Within r²SCAN, Zr₂Sr₃O₇ [I4/mmm] is found to have a lattice constant a of 4.138 Å, a lattice constant c of 20.96 Å, a density of 5.157 g/cm³ and a mean distance to the nearest neighbour of 2.199 Å.
Sc₂Ge₂Te₅ [P-3m1] (+1% (0001) biaxial strain) was studied in rev-vdW-DF2, where its lattice constant a equals 4.211 Å, its lattice constant c equals 16.94 Å, its density equals 5.574 g/cm³, its mean distance to the nearest neighbour equals 2.926 Å, its shortest distance from Te to its first shell of neighbours equals 2.851 Å and its longest distance from Te to its first shell of neighbours equals 3.076 Å.